Simulation summary

## gaseous Ta(NtBu)⁻, triplet, anion of: (tert-butylimido)tantalum
ωB97X-D3(BJ) results
Ta-N distance: 1.792 Å

## product complex of the gas-phase protolysis Ta((CH3)3CN)(N(CH3)2)3 + HCl → Ta((CH3)3CN)(N(CH3)2)2Cl + HN(CH3)2, singlet spin state
ωB97X-D3(BJ) results
Ta-N distance (bond that the reaction breaks): 2.40 Å
Ta-N Mayer bond order (bond that the reaction breaks): 0.36
H-Cl distance (bond that the reaction breaks): 2.62 Å
H-Cl Mayer bond order (bond that the reaction breaks): 0.02
Ta-Cl distance (bond that the reaction forms): 2.45 Å
Ta-Cl Mayer bond order (bond that the reaction forms): 0.83

## gas-phase formation of Ta(NH2NH)F4 and HF from TaF5 and N2H4 by protonolysis
ωB97X-D3(BJ) results
Ta-N distance (new bond in the first product): 1.98 Å
Ta-N Mayer bond order (new bond in the first product): 1.48
Hirshfeld charge on the Ta in the first product: 0.88 e
H-F distance (new bond in the second product): 0.93 Å
H-F Mayer bond order (new bond in the second product): 0.97

## gaseous Ta(NtBu)Cl, name: (tert-butylimido)chlorotantalum
ωB97X-D3(BJ) results
Ta-N distance: 1.739 Å
Ta-Cl distance: 2.300 Å
Cl-Ta-N angle: 119 degrees

## second transition state in the aqueous cleavage of the Ta-N bond of TaO(OH)2-NHTaO(OH)2 (a cluster model of the oxidised surface of a nitride of Ta) by F⁻, 3 further explicit waters, etchant at 1 mol/L, a path on which the metal first binds the new group; at this point: Ta-N breaks
B3LYP-D4/C-PCM results
Ta-N distance (bond to the leaving group): 3.383 Å
magnitude of the imaginary frequency: 36 cm-1

## gaseous Ta(NH2)⁻, quartet, anion of: amidotantalum
ωB97X-D3(BJ) results
Ta-N distance: 2.014 Å

## protolytic ligand substitution of TaCl5(g) with (CH3)3CNH2(g) that produces Ta((CH3)3CNH)Cl4(g) and releases HCl(g)
ωB97X-D3(BJ) results
Ta-N distance (new bond in the first product): 1.92 Å
Ta-N Mayer bond order (new bond in the first product): 1.37
Hirshfeld charge on the Ta in the first product: 0.64 e
H-Cl distance (new bond in the second product): 1.28 Å
H-Cl Mayer bond order (new bond in the second product): 0.99

## protolytic ligand substitution of TaCl5(g) with (CH3)2NNH2(g) that produces Ta(CH3N(CH3)NH)Cl4(g) and releases HCl(g)
ωB97X-D3(BJ) results
Ta-N distance (new bond in the first product): 1.93 Å
Ta-N Mayer bond order (new bond in the first product): 1.64
Hirshfeld charge on the Ta in the first product: 0.61 e
H-Cl distance (new bond in the second product): 1.28 Å
H-Cl Mayer bond order (new bond in the second product): 0.99